r2SCAN+rVV10 gives NbPdNiTe$_3$ [P2$_1$/m, no. 11] an ε′(633 nm) of 8.8 and an optical dielectric constant (imaginary part, 633 nm) of 16.
r²SCAN gives TiPd4 [I4/m] an ε′(633 nm) of 12 and an optical dielectric constant (imaginary part, 633 nm) of 36.
r²SCAN gives CoAgSe$_2$ [C2/m, no. 12] an ε′(633 nm) of 14 and an optical dielectric constant (imaginary part, 633 nm) of 15.
r²SCAN predicts that Sc3IrO [R-3c] has an ε′(633 nm) of 4.6 and an optical dielectric constant (imaginary part, 633 nm) of 10.
r²SCAN gives Ga$_3$Pd$_4$Ca$_2$Ge [P$\bar{4}$m2, no. 115] an ε′(633 nm) of -15 and an optical dielectric constant (imaginary part, 633 nm) of 12.
r²SCAN gives Sn$_2$InZr [P4/mmm, no. 123] an ε′(633 nm) of -12 and an optical dielectric constant (imaginary part, 633 nm) of 30.
r²SCAN gives Sn$_8$PdCa$_2$ [P4/mmm, no. 123] an ε′(633 nm) of -24 and an optical dielectric constant (imaginary part, 633 nm) of 23.
r²SCAN predicts that Sn$_3$Zn$_2$Ca$_3$ [Cmcm, no. 63] has an ε′(633 nm) of 7.3 and an optical dielectric constant (imaginary part, 633 nm) of 28.
r²SCAN predicts that AlAg$_2$La$_8$ [C2/m, no. 12] has an ε′(633 nm) of -12 and an optical dielectric constant (imaginary part, 633 nm) of 23.
r²SCAN predicts that AuBa$_2$Ge [P2$_1$/m, no. 11] has an ε′(633 nm) of 2.3 and an optical dielectric constant (imaginary part, 633 nm) of 11.
r²SCAN predicts that Ca2Sc4As3O2 [I4/mmm] has an ε′(633 nm) of 3.2 and an optical dielectric constant (imaginary part, 633 nm) of 3.7.
r²SCAN predicts that Pd$_9$La$_2$Sr [R$\bar{3}$m, no. 166] has an ε′(633 nm) of -2.8 and an optical dielectric constant (imaginary part, 633 nm) of 22.